{"formula": "ordered Si0.5Sn0.5", "sg": "Pm-3m, no. 221", "xc": "PBE", "average electron speed at the Fermi level [10⁵ m/s]": 13.70}
{"formula": "CsCl-type PdMg", "sg": "Pm-3m, no. 221", "xc": "r2SCAN", "remark": "doubtful", "average electron speed at the Fermi level [10⁵ m/s]": 6.388}
{"formula": "hexagonal close-packed Re", "case": "+3% equibiaxial strain in (11-20)", "xc": "LDA", "remark": "doubtful", "average electron speed at the Fermi level [10⁵ m/s]": 5.211}
{"formula": "AuPt2Fe", "sg": "P4/mmm, no. 123", "case": "at the lattice parameters of FePt2Ni", "xc": "PBEsol", "average electron speed at the Fermi level [10⁵ m/s]": 3.365, "spin polarisation of the electronic states near the Fermi level [%]": -59.76, "highest spin moment of any atom [μB]": 2.960}
{"formula": "MnSb", "sg": "P6_3/mmc, no. 194", "xc": "revTPSS", "remark": "doubtful", "average electron speed at the Fermi level [10⁵ m/s]": 4.540}
{"formula": "AuBi3", "sg": "P4/mmm", "xc": "PBE", "remark": "doubtful", "average electron speed at the Fermi level [10⁵ m/s]": 10.87}
{"formula": "Au3Li", "sg": "Pm-3m, no. 221", "xc": "PBE", "average electron speed at the Fermi level [10⁵ m/s]": 8.440, "ħω_p (directional average) [eV]": 6.392, "ρ × λ (directional average) [10⁻¹⁶ Ω m²]": 12.21}
{"formula": "CuCo", "sg": "R-3m, no. 166", "xc": "PBEsol", "average electron speed at the Fermi level [10⁵ m/s]": 3.420, "highest spin moment of any atom [μB]": 1.579}
{"formula": "SnCuAg2", "sg": "P-6m2, no. 187", "case": "at the lattice parameters of Pd2CuSn", "xc": "RPBE", "remark": "doubtful", "average electron speed at the Fermi level [10⁵ m/s]": 9.434}
{"formula": "delta2-MoN", "xc": "PBE", "remark": "doubtful", "average electron speed at the Fermi level [10⁵ m/s]": 3.503}
{"formula": "β1-Ni3Si", "xc": "PBE", "average electron speed at the Fermi level [10⁵ m/s]": 1.618, "GH [GPa]": 105.0, "VRH-averaged elastic modulus E [GPa]": 270.3, "elastic stiffness c11 [GPa]": 313.5, "elastic stiffness c12 [GPa]": 161.2, "elastic stiffness c44 [GPa]": 130.1, "expt.": "Young's modulus = 139.3 GPa"}
{"formula": "CrP", "sg": "P6_3/mmc, no. 194", "xc": "LDA", "remark": "doubtful", "average electron speed at the Fermi level [10⁵ m/s]": 3.592}
{"formula": "VTiSi2", "sg": "Pmmm, no. 47", "xc": "rSCAN", "remark": "doubtful", "average electron speed at the Fermi level [10⁵ m/s]": 3.906}
{"formula": "Ni2OS", "sg": "P-6m2, no. 187", "case": "under 10 GPa pressure", "xc": "AM05", "remark": "doubtful", "average electron speed at the Fermi level [10⁵ m/s]": 2.524}
{"formula": "WMn2Sn", "sg": "Fm-3m", "xc": "PBEsol", "average electron speed at the Fermi level [10⁵ m/s]": 2.803}
{"formula": "ZrTaSi2", "sg": "R-3m, no. 166", "case": "-2% equibiaxial strain in (0001)", "xc": "WC", "remark": "doubtful", "average electron speed at the Fermi level [10⁵ m/s]": 5.326}
{"formula": "La2ScHf", "sg": "Pmm2", "xc": "LDA", "average electron speed at the Fermi level [10⁵ m/s]": 2.042}
{"formula": "B2 CuPd", "xc": "LDA", "average electron speed at the Fermi level [10⁵ m/s]": 3.197}
{"formula": "HfVCSi", "sg": "R3m", "case": "at 10 GPa", "xc": "PBEsol", "average electron speed at the Fermi level [10⁵ m/s]": 2.904, "spin polarisation of the electronic states near the Fermi level [%]": 1.23, "highest spin moment of any atom [μB]": 0.281}
{"formula": "RuSi", "sg": "P6_3/mmc, no. 194", "case": "relaxed from the NiAs structure type", "xc": "SCAN", "remark": "doubtful", "average electron speed at the Fermi level [10⁵ m/s]": 2.351}
{"formula": "In3Li", "sg": "Pm-3m, no. 221", "xc": "r2SCAN+D3(BJ)-ATM", "remark": "doubtful", "average electron speed at the Fermi level [10⁵ m/s]": 12.85}
{"formula": "Cu3In", "sg": "P-3m1", "case": "at 4 GPa", "xc": "PW91", "average electron speed at the Fermi level [10⁵ m/s]": 8.583}
{"formula": "WMoN2", "sg": "P3m1", "xc": "PBE", "remark": "doubtful", "average electron speed at the Fermi level [10⁵ m/s]": 3.508}
{"formula": "L12 In3Sc", "case": "-3.6% [111] uniaxial strain", "xc": "r2SCAN", "remark": "doubtful", "average electron speed at the Fermi level [10⁵ m/s]": 6.027, "strain energy [meV/atom]": 8.465}